At the LDA level, Sc substituting for Mg (4-fold site) in Mg3BN3 (P4/mmm) (1 in 24) (remark: doubtful: it includes the strain energy of another functional's geometry) shows an energy of substitution of -1.69 eV.
According to r2SCAN, the (100) surface of Hf2Ti3Ge4 (P21/c) (12.9 Å film) has a mean NN distance of 2.591 Å, a z_max − z_min of the slab's atomic positions of 11.95 Å and a minimum atomic pair distance r_min of 2.527 Å.
According to r2SCAN, Al_Si in tetragonal LaW2Si2C (P4/mmm, #123) (substitution level 1/8) has a unit-cell parameter a of 4.231 Å, a lattice parameter c of 5.537 Å, an average of the 5 shortest interatomic distances from the doping site of 2.630 Å and a change in cell volume per atom of 0.920 %.
According to LDA, neutral V_Sc (14-fold site) in orthorhombic Sc3P (Pnma, #62) (32-atom cell, Sc-rich growth conditions) (remark: doubtful: it includes the strain energy of another functional's geometry) has an E_f of 2.81 eV.
At the r2SCAN level, a tetragonal Ti2Te(101) slab (I4/mmm, #139) (13.0 Å thick layer) shows a surface energy σ of 1.69 J/m^2.
According to BEEF-vdW, Au substituting for Pt in Nb6PtAg (Pm-3) (1 in 4) has an energy of substitution of 1.39 eV.
At the r2SCAN level, neutral V_Cd in trigonal Mg2CdZnSe4 (P3m1, #156) (calculated in a cell of 32 atoms) (remark: doubtful) shows a computed largest energy gap near the Fermi level of 1.999 eV.
According to r2SCAN, Se_Te in CdI2-type palladium ditelluride (substitution level 1/36) has a density of electronic states g(E) within roughly 0.4 eV on either side of the Fermi level of 0.468 states/eV per atom.
According to PET-OMat-S (machine-learned potential), Ca3Pd2Ag7 (R-3m) has a heat of formation of -0.31 eV/atom.
According to PET-OMat-S+D3(BJ) (machine-learned potential), a triclinic NaPSe3(100) slab (P-1, #2) (5.9 Å thick layer) has a surface energy σ of 0.24 J/m^2.
At the PBEsol level, the (001) surface of Mn2Pt6Ni (Fmmm) (17.4 Å film) (remark: not the ground state) shows a surface energy σ of 2.35 J/m^2.
According to r2SCAN, hexagonal YCu3Ga2 (P6_3/mmc, #194) has a heat of formation of -0.37 eV/atom.